Simulation summary

| Compound | Symmetry | System | Method | Remark | Result |
|---|---|---|---|---|---|
| tetragonal CaGeNi | P4/nmm | - | r²SCAN | - | atomic volume 19.1 A^3/atom |
| VRh6Al | P4/mmm | neutral H interstitial, 32-atom cell | HSE12s | - | average DOS within approximately ±0.4 eV of the Fermi level 0.459 states/eV per atom |
| orthorhombic RuSiTi | Pnma | Sb$_{\mathrm{Si}}$, 12.5% Sb-doped | MS-PBEl | - | average DOS within approximately ±0.4 eV of the Fermi level 0.462 states/eV per atom |
| FeRh4Si2 | R-3m | (10-11) surface, 10.4 Å film | PBEsol | - | average DOS within approximately ±0.2 eV of the Fermi level 0.628 states/eV per atom; spin polarisation in the vicinity of the Fermi level -12.75 %; maximum atom-resolved spin moment 3.072 μ_B |
| RbO3 | P21/c | (010) surface, 14.1 Å film | r²SCAN | - | work function Φ 4.19 eV |
| Al8P2As3Sb3 | Cm | neutral As vacancy (site 2 of 3), 32-atom cell | r2SCAN+rVV10 | - | calculated energy gap between occupied and unoccupied states 0.000 eV |
| tetragonal AlNbNi$_{2}$ | P4/mmm | Au$_{\mathrm{Ni}}$, 25% Au-doped | r2SCAN+SOC | - | average DOS within approximately ±0.4 eV of the Fermi level 0.705 states/eV per atom |
| monoclinic ordered AgCuCdSn$_{0.5}$Ge$_{0.5}$Se$_{4}$ | C2 | - | MACE-MPA-0 (machine-learned potential) | - | VRH shear modulus G 13.95 GPa; polycrystalline Young's modulus (Hill) 37.98 GPa; highest phonon frequency at q = 0 for the cell used in the calculation 225.4 cm⁻¹; enthalpy of mixing ΔH$_{mix}$ from the I$\bar{4}$ end members AgCuCdGeSe$_{4}$ and AgCuCdSnSe$_{4}$ 2.816 meV atom⁻¹; VRH Poisson's ratio 0.361; speed of sound (longitudinal, polycrystalline) 3.424 km s⁻¹ |
| orthorhombic ordered SnS$_{0.5}$SeTe$_{0.5}$(110) surface | Imm2 | film 16.3 angstroms in thickness | HSE06 | - | work function Φ 4.81 eV |
| LaBrI2 | P21/m | (001) surface, 22.5 Å film | SOGGA | - | valence band maximum below the vacuum level 6.36 eV |
| Mg3Y4Bi | R-3m | (11-20) surface, 10.6 Å film | r²SCAN | - | surface energy per unit area 0.89 J m-2 |
| monoclinic GaKSe$_{2}$(001) surface | C2/c | film 16.1 angstroms in thickness | HSE06 | - | calculated band gap 3.44 eV |
| triclinic As$_{2}$Co$_{2}$CuO$_{8}$ | P$\bar{1}$ | - | r2SCAN+rVV10 | doubtful | hole conductivity effective mass (directional harmonic mean) 5.643 m0 |
| BaHfS3 | Cmmm | O substituting for S (6-fold site), 1 in 18 | RS-DDH | - | calculated width of the largest electronic gap close to E$_{F}$ 2.068 eV; calculated energy gap between occupied and unoccupied states 2.068 eV |
| monoclinic Sb$_{2}$Se$_{4}$V | C2/m | v$_{\mathrm{V}}^{0}$ (site 2 of 2), 28 atoms per supercell, pure elements as reference | rVV10 | doubtful: it relaxed to a cell whose proportions differ from the given one's by over 8% | defect formation enthalpy ΔH$_{f}$ 0.42 eV |
| La2Pt5Zn5 | Pmmm | neutral La vacancy (next to 10 Pt and 8 Zn), 24-atom cell | r2SCAN+SOC | - | average DOS within approximately ±0.4 eV of the Fermi level 0.415 states/eV per atom |
| trigonal Ag$_{2}$S$_{2}$Sr(0001) surface | P$\bar{3}$m1 | film 20.7 angstroms in thickness | LDA | - | valence band maximum below the vacuum level 4.96 eV |
| Pd2AuSe3 | P-3m1 | Cu substituting for Au, 1 in 6 | rev-vdW-DF2 | - | average DOS within approximately ±0.4 eV of the Fermi level 0.378 states/eV per atom |
| tetragonal Mg$_{2}$Sr$_{3}$ | P4/mbm | Ca$_{\mathrm{Sr}}$ (4-fold site), site fraction 1/18 | r²SCAN | - | per-atom volume change ΔV/V$_{0}$ -1.007 % |
| tetragonal Ag$_{5}$MgZn | P4/mmm | Mg$_{\mathrm{i}}^{0}$, 28 atoms per supercell, pure elements as reference | LDA | doubtful: it includes the strain energy of another functional's geometry | defect formation enthalpy ΔH$_{f}$ -1.35 eV |
| rhombohedral In$_{7}$P$_{5}$Sb$_{2}$ | R3m | V$_{\mathrm{In}}^{0}$ (site 2 of 7), 42 atoms per supercell, pure elements as reference | MACE-MPA-0 (machine-learned potential) | - | defect formation enthalpy ΔH$_{f}$ 3.10 eV |
| tetragonal ordered In$_{0.5}$Al$_{0.5}$Sb(100) surface | P$\bar{4}$m2 | film 11.2 angstroms in thickness | HSE06 | - | calculated lowest direct bandgap 1.448 eV |
| tetragonal IrRh$_{2}$Zn(100) surface | I4/mmm | film 7.6 angstroms in thickness | LDA | - | work function Φ 5.36 eV |
| monoclinic Cu$_{3}$PtZn | C2/m | - | HSE06 | - | average DOS within approximately ±0.2 eV of the Fermi level 0.221 states/eV per atom |
| orthorhombic Hf$_{4}$Sc$_{3}$Zr$_{4}$(001) surface | Immm | film 17.4 angstroms in thickness | HSE06 | - | average DOS within approximately ±0.2 eV of the Fermi level 0.910 states/eV per atom |
| tetragonal Ag$_{2}$SnZn$_{2}$(101) surface | P4/mbm | film 10.7 angstroms in thickness | HSE06 | doubtful | average DOS within approximately ±0.2 eV of the Fermi level 0.237 states/eV per atom |
| ScBi2S4Cl | C2/m | - | HSE06 | - | calculated width of the largest electronic gap close to E$_{F}$ 2.650 eV; calculated energy gap between occupied and unoccupied states 2.650 eV |
| orthorhombic C$_{2}$CoLa | Amm2 | - | r²SCAN | - | average DOS within approximately ±0.4 eV of the Fermi level 0.398 states/eV per atom |
| tetragonal MoTa | P4mm | V$_{\mathrm{Mo}}^{0}$ (next to 9 Mo and 5 Ta), Ta-rich limit, 24-atom supercell | PBEsol | - | defect formation enthalpy ΔH$_{f}$ 3.78 eV |
| tetragonal GaInO$_{6}$W(100) surface | P$\bar{4}$2$_{1}$m | film 4.7 angstroms in thickness | r2SCAN+rVV10 | - | CBM depth below vacuum 5.13 eV |
| monoclinic PRuS(100) surface | P2$_{1}$/c | film 10.7 angstroms in thickness | PBEsol | - | valence band maximum below the vacuum level 5.24 eV |
| tetragonal Ni$_{5}$Se$_{2}$Si | I4/mmm | ultrathin sheet, 3L | v2-sregTM | - | calculated band gap 0.00 eV |